DFT results

## baddeleyite-type hafnium dioxide, Ni substitutional on Hf, charge -2, spin 1, about C1 symmetry, nucleus: O with 2 Hf at 1.99 to 2.01 Å and 1 Ni at 2.05 Å, 2.05 Å from the atom with the most spin
HSE06 hybrid DFT results
remark: the sign means little, as η is near 1
C$_{Q}$(¹⁷O): -0.84 MHz
η$_{EFG}$: 0.96

## α-quartz silicon dioxide (P3$_{2}$21, no. 154), Cr substitutional on Si, charge -2, spin 2, about C2 symmetry, nucleus: O with 1 Si at 1.56 Å and 1 Cr at 1.98 Å, 1.98 Å from the atom with the most spin, mean of 2 alike
r²SCAN on HSE06 geometries results
C$_{Q}$(¹⁷O): -2.90 MHz
net spin within the atom's Voronoi cell: 0.071 electrons